DFT results

We ran BEEF-vdW on FeCoAl3 in I4mm, No. 107 (compare: mixture) and found that its formation energy calculated with the BEEF-vdW functional is -0.405 eV/atom, its BEEF-vdW ensemble spread in E_form is 0.056 eV/atom, its spread in the energy relative to the mixture of competing phases is 5 meV per atom and its fraction of the ensemble in which it is lower in energy than the mixture of competing phases is 0.00 %.

We ran BEEF-vdW on PbTiO4 in P2/c, No. 13 (compare: mixture) and found that its formation energy calculated with the BEEF-vdW functional is -1.901 eV/atom, its BEEF-vdW ensemble spread in E_form is 0.235 eV/atom, its spread in the energy relative to the mixture of competing phases is 3 meV per atom and its fraction of the ensemble in which it is lower in energy than the mixture of competing phases is 0.00 %.

When Rh3F4 in P-3, No. 147 (compare: mixture) is calculated with BEEF-vdW, the formation energy calculated with the BEEF-vdW functional is -1.108 eV/atom, the BEEF-vdW ensemble spread in E_form is 0.226 eV/atom, the spread in the energy relative to the mixture of competing phases is 33 meV per atom and the fraction of the ensemble in which it is lower in energy than the mixture of competing phases is 0.00 %.

When Nb3NiSi2 in Pnma, No. 62 (compare: mixture) is calculated with BEEF-vdW, the formation energy calculated with the BEEF-vdW functional is -0.665 eV/atom, the BEEF-vdW ensemble spread in E_form is 0.138 eV/atom, the spread in the energy relative to the mixture of competing phases is 12 meV per atom and the fraction of the ensemble in which it is lower in energy than the mixture of competing phases is 41 %.

We ran BEEF-vdW on ZnGa2SiN4 in Pmn21, No. 31 (compare: mixture) and found that its formation energy calculated with the BEEF-vdW functional is -0.560 eV/atom, its BEEF-vdW ensemble spread in E_form is 0.133 eV/atom, its spread in the energy relative to the mixture of competing phases is 1 meV per atom and its fraction of the ensemble in which it is lower in energy than the mixture of competing phases is 2 %.

We ran BEEF-vdW on Sc5C2 in C2/m, No. 12 (compare: mixture) and found that its formation energy calculated with the BEEF-vdW functional is -0.387 eV/atom, its BEEF-vdW ensemble spread in E_form is 0.131 eV/atom, its spread in the energy relative to the mixture of competing phases is 10 meV per atom and its fraction of the ensemble in which it is lower in energy than the mixture of competing phases is 18 %.

We ran BEEF-vdW on BaCa4Te5 in R-3m (compare: mixture) and found that its formation energy calculated with the BEEF-vdW functional is -1.704 eV/atom, its BEEF-vdW ensemble spread in E_form is 0.137 eV/atom, its spread in the energy relative to the mixture of competing phases is 3 meV per atom and its fraction of the ensemble in which it is lower in energy than the mixture of competing phases is 0.00 %.